DFT results

Ta4NbB6 (space group Cmmm); r²SCAN; bandwidth of hyperbolic dispersion: 0.00 eV; mean ε2 over 800–2500 nm (interband only, no Drude term): 38
Ca2Ni3CuAs4 (space group P-4m2); r²SCAN; bandwidth of hyperbolic dispersion: 0.00 eV; mean ε2 over 800–2500 nm (interband only, no Drude term): 35
La4Mg (space group I4/m); r²SCAN; bandwidth of hyperbolic dispersion: 0.00 eV; mean ε2 over 800–2500 nm (interband only, no Drude term): 62
Mn2Zn (space group I4/mmm); r²SCAN; bandwidth of hyperbolic dispersion: 0.17 eV; mean ε2 over 800–2500 nm (interband only, no Drude term): 35
BaIn8 (space group I4/mmm); r²SCAN; bandwidth of hyperbolic dispersion: 0.00 eV; mean ε2 over 800–2500 nm (interband only, no Drude term): 73
Sc5Mg2Pd2Ag (space group P4/mbm); r²SCAN; bandwidth of hyperbolic dispersion: 0.00 eV; mean ε2 over 800–2500 nm (interband only, no Drude term): 38
Ti2Ta4Nb5 (space group P-1); r²SCAN; bandwidth of hyperbolic dispersion: 0.00 eV; mean ε2 over 800–2500 nm (interband only, no Drude term): 46
Ba2PdBi5 (space group I4mm); r2SCAN+rVV10; bandwidth of hyperbolic dispersion: 0.00 eV; mean ε2 over 800–2500 nm (interband only, no Drude term): 43
Y3RuCu (space group Pmmn); r²SCAN; bandwidth of hyperbolic dispersion: 0.00 eV; mean ε2 over 800–2500 nm (interband only, no Drude term): 38
Ca8RhZn2 (space group C2/m); r²SCAN; bandwidth of hyperbolic dispersion: 0.00 eV; mean ε2 over 800–2500 nm (interband only, no Drude term): 30
Ag2ZnGa3 (space group C2/m); r²SCAN; bandwidth of hyperbolic dispersion: 0.00 eV; mean ε2 over 800–2500 nm (interband only, no Drude term): 58
Sc5Au2Ga2 (space group Cmce); r²SCAN; bandwidth of hyperbolic dispersion: 0.00 eV; mean ε2 over 800–2500 nm (interband only, no Drude term): 45
Ca2NiCu3Sn4 (space group P-4m2); r²SCAN; bandwidth of hyperbolic dispersion: 0.00 eV; mean ε2 over 800–2500 nm (interband only, no Drude term): 32
Ba3YZn4 (space group P4/mmm); r²SCAN; bandwidth of hyperbolic dispersion: 0.00 eV; mean ε2 over 800–2500 nm (interband only, no Drude term): 33
SrGa4Sn2 (space group C2/c); r²SCAN; bandwidth of hyperbolic dispersion: 0.00 eV; mean ε2 over 800–2500 nm (interband only, no Drude term): 57
Ta3Mo4Cr (space group P4/mmm); r²SCAN; bandwidth of hyperbolic dispersion: 0.00 eV; mean ε2 over 800–2500 nm (interband only, no Drude term): 36
La3Mg3Ir2In (space group P-62m); r²SCAN; bandwidth of hyperbolic dispersion: 0.00 eV; mean ε2 over 800–2500 nm (interband only, no Drude term): 36
La2WMoC3 (space group Cm); r²SCAN; bandwidth of hyperbolic dispersion: 0.00 eV; mean ε2 over 800–2500 nm (interband only, no Drude term): 33
SnSbAs (space group Imm2); r2SCAN+rVV10; bandwidth of hyperbolic dispersion: 0.65 eV; mean ε2 over 800–2500 nm (interband only, no Drude term): 32
Hf4Ni3Rh (space group Pmm2); r²SCAN; bandwidth of hyperbolic dispersion: 0.00 eV; mean ε2 over 800–2500 nm (interband only, no Drude term): 44
Ba2Pd4AuGe3 (space group P-4m2); r²SCAN; bandwidth of hyperbolic dispersion: 0.00 eV; mean ε2 over 800–2500 nm (interband only, no Drude term): 34
La7Co2In2 (space group Cmmm); r²SCAN; bandwidth of hyperbolic dispersion: 0.00 eV; mean ε2 over 800–2500 nm (interband only, no Drude term): 32
Y2PtZn5 (space group Cmcm); r²SCAN; bandwidth of hyperbolic dispersion: 0.00 eV; mean ε2 over 800–2500 nm (interband only, no Drude term): 60
Sr2Mg4Ag3Zn (space group P-4m2); r²SCAN; bandwidth of hyperbolic dispersion: 0.00 eV; mean ε2 over 800–2500 nm (interband only, no Drude term): 42
SrMgPtZn2 (space group Imm2); r²SCAN; bandwidth of hyperbolic dispersion: 0.00 eV; mean ε2 over 800–2500 nm (interband only, no Drude term): 50
MgZn4Ga2 (space group P-1); r²SCAN; bandwidth of hyperbolic dispersion: 0.00 eV; mean ε2 over 800–2500 nm (interband only, no Drude term): 69
YMg3Ag4 (space group P4/mmm); r²SCAN; bandwidth of hyperbolic dispersion: 0.00 eV; mean ε2 over 800–2500 nm (interband only, no Drude term): 34
LaMgCu (space group C2/m); r²SCAN; bandwidth of hyperbolic dispersion: 0.00 eV; mean ε2 over 800–2500 nm (interband only, no Drude term): 35
ZnIn6Bi (space group C2/m); r²SCAN; bandwidth of hyperbolic dispersion: 0.00 eV; mean ε2 over 800–2500 nm (interband only, no Drude term): 77
RhIrBi6 (space group P-1); r2SCAN+rVV10; bandwidth of hyperbolic dispersion: 0.00 eV; mean ε2 over 800–2500 nm (interband only, no Drude term): 45
Ni2CuAl2 (space group C2/c); r²SCAN; bandwidth of hyperbolic dispersion: 0.00 eV; mean ε2 over 800–2500 nm (interband only, no Drude term): 41
Ba2CuAu3 (space group Fmmm); r²SCAN; bandwidth of hyperbolic dispersion: 0.00 eV; mean ε2 over 800–2500 nm (interband only, no Drude term): 16